First-principles data

Calculations on Hf3FeN [Cmcm] with r2SCAN yield a density of states N(E) averaged over approximately E_F ± 0.4 eV of 0.562 states/eV per atom.
Calculations on Na substituting for Rb in Rb2KVOF5 [I4mm] (1 in 6) with DD-RSH-CAM yield a theoretical ε(lowest unoccupied) − ε(highest occupied) of 9.026 eV, a net spin magnetic moment per cell of 3 μB and a largest local magnetic moment (spin contribution) of 1.121 μB.
With PBEsol, we obtain for Hf2VGe2 [P4/mbm] a ΔE_f of -0.65 eV per atom.
Calculations on the (11-20) facet of In3Cu2Co2Sb3 [P3m1] (slab thickness = 6.2 Å) with PBEsol yield a work function φ of 4.21 eV.
With r2SCAN, we obtain for the (10-10) facet of Zr3PtPd2Zn3 [P-62m] (slab thickness = 6.2 Å) a work function φ of 3.73 eV.
Calculations on a sheet of LiTlCl4 [C2/m] (2 layers) with HSE06+D3 yield an ionization potential (IP) of 8.93 eV.
Calculations on Si substituting for Ga (site 1 of 2) in In3Ga2AlN6 [R3] (1 in 4) with HSE06 (remark: doubtful: it includes the strain energy of another functional's geometry) yield a substitution energy of 0.14 eV.
Calculations on a two-dimensional structure of ZrTaSnSe6 [Cm] (1-layer) with vdW-DF-C09 (remark: doubtful) yield a work function φ of 5.49 eV.
With SevenNet-0 (machine-learned potential), we obtain for Sr2Sc2O5 [C2/m] a frequency of the lowest Γ-point optical mode (negative values denote imaginary frequencies) of 97.59 cm^-1.
Calculations on a neutral Si-on-Mn antisite in YMnVSi2 [I-4m2] (25-atom cell) with r2SCAN (remark: doubtful) yield an average outward relaxation of the first-neighbor shell around the defect of -0.063 Å and a maximum host-atom displacement of 0.246 Å.
Calculations on a neutral O vacancy (site 2 of 5) in Ca2CrPO7 [Cm] (33-atom cell) with HSE06 yield a theoretical ε(lowest unoccupied) − ε(highest occupied) of 2.231 eV, a net spin magnetic moment per cell of 3 μB and a largest local magnetic moment (spin contribution) of 1.161 μB.
With r2SCAN, we obtain for the (110) surface of NbNi2Sn [Fm-3m] (6.5 Å film) a work function φ of 4.70 eV.
Calculations on BaAuP [P-3m1] with PBEsol yield a density of states N(E) averaged over approximately E_F ± 0.4 eV of 0.189 states/eV per atom.
With r2SCAN, we obtain for the (11-20) facet of RbLiSnF6 [P312] (slab thickness = 10.8 Å) an ionization potential (IP) of 7.06 eV.
With PBEsol, we obtain for the (10-10) facet of SrPtAl2 [R-3m] (slab thickness = 9.9 Å) a surface energy of 1.25 J/m^2.
With PBEsol, we obtain for the (010) facet of HfZr2Rh2NiAl3 [Amm2] (slab thickness = 12.1 Å) a density of states N(E) averaged over approximately E_F ± 0.2 eV of 0.768 states/eV per atom.